Simulation summary

Al3Ga2O8 (No. 12), phosphorus replacing oxygen (PO) (site 1 of 3), 1 in every 16 substituted / PBEsol / ΔE_sub: 4.33 eV
AlMgCa (No. 189), indium replacing aluminum (InAl) (next to 6 Ca and 3 Mg), 1 in every 9 substituted / PBEsol / ΔE_sub: -0.62 eV
AlZr6Mg (No. 123), manganese replacing magnesium (MnMg), 1 in every 4 substituted / r2SCAN / ΔE_sub: 0.02 eV
ordered AlAs0.5Sb0.5 (No. 166), tin replacing antimony (SnSb), 1 in every 13 substituted / AM05 (remark: doubtful: it includes the strain energy of another functional's geometry) / ΔE_sub: 0.20 eV
cubic perovskite strontium ferrate(IV) (No. 221), phosphorus replacing oxygen (PO), 1 in every 24 substituted / BLYP (remark: doubtful: it includes the strain energy of another functional's geometry) / ΔE_sub: 2.03 eV
WV6Si (No. 200), molybdenum replacing vanadium (Mo_{V}), 1 in every 24 substituted / PBEsol / ΔE_sub: 0.03 eV
Ni2MgP2 (No. 139), copper replacing nickel (CuNi), 1 in every 10 substituted / r2SCAN / ΔE_sub: 0.88 eV
Al8Ni (No. 139), silicon replacing aluminum (SiAl) (next to 11 Al and 1 Ni), 1 in every 24 substituted / PET-MAD-S 1.6 (machine-learned potential) / ΔE_sub: 0.60 eV
Pd9HfMg2 (No. 123), indium replacing magnesium (InMg), 1 in every 4 substituted / r2SCAN / ΔE_sub: -0.16 eV
CaMgSc4O8 (R3m), Ti substituting for Sc (4-fold site), 1 in 16 / HSE06 (remark: doubtful: it includes the strain energy of another functional's geometry) / ΔE_sub: 2.07 eV
Sr2Ca6Ir (Fm-3m), La substituting for Ca, 1 in 24 / HSE06 / ΔE_sub: -0.36 eV
Sn2Pb5Se7 (No. 12), iodine replacing selenium (ISe) (site 4 of 4), 1 in every 14 substituted / GAM (remark: doubtful: the cells may differ in a second way, such as a distortion that only some of them made, so their differences needn't come from the stated change) / ΔE_sub: -0.07 eV
LN-type zinc metastannate, bismuth replacing zinc (BiZn), 1 in every 8 substituted / SevenNet-0 (machine-learned potential) / ΔE_sub: 1.80 eV
Ca2AuCu3Ge4 (P-4m2), In substituting for Au, 1 in 4 / PBEsol (remark: doubtful) / ΔE_sub: 0.56 eV
ZnAg4 (No. 12), indium replacing zinc (InZn), 1 in every 7 substituted / PBEsol / ΔE_sub: 0.04 eV
2H-WTe2 (P63/mmc), Al substituting for W, 1 in 8 / HSE06 (remark: doubtful: it includes the strain energy of another functional's geometry) / ΔE_sub: 2.05 eV
SrAuSi (P-6m2), Li substituting for Au, 1 in 8 / LDA (remark: doubtful: it includes the strain energy of another functional's geometry) / ΔE_sub: 1.35 eV
Pd3VTe8 (No. 12), phosphorus replacing tellurium (P_{Te}) (site 1 of 3), 1 in every 24 substituted / MACE-MPA-0 (machine-learned potential) (remark: not the ground state) / ΔE_sub: 0.74 eV
Mo2WTaC4 (No. 156), boron replacing carbon (BC) (next to 3 Ta and 3 W), 1 in every 16 substituted / HSE06 / ΔE_sub: 1.31 eV
Ga4NP3 (No. 160), antimony replacing phosphorus (SbP) (site 2 of 3), 1 in every 12 substituted / LDA (remark: doubtful: it includes the strain energy of another functional's geometry) / ΔE_sub: 1.46 eV
ordered In0.2Ga0.2Al0.6N (No. 8), oxygen replacing nitrogen (ON) (next to 2 Al, 1 Ga and 1 In), 1 in every 15 substituted / MACE-MPA-0 (machine-learned potential) / ΔE_sub: -2.44 eV
Co7Ti4Ge6 (No. 229), gallium replacing germanium (GaGe), 1 in every 12 substituted / r2SCAN / ΔE_sub: 0.07 eV
L12 NbRu3 (Pm-3m), Au substituting for Ru, 1 in 24 / PET-MAD-S 1.6 (machine-learned potential) / ΔE_sub: -0.13 eV
ilmenite-type calcium stannate, iridium replacing calcium (IrCa), 1 in every 8 substituted / r2SCAN / ΔE_sub: 9.07 eV